The complex formed by sodium at the zinc position and copper at the zinc position in ZnO (q = -1, point group Cs) was studied in HSE06 at r²SCAN's lattice, where its mean distance from Na to 4 O neighbours (for the defect's Na) equals 2.192 Å.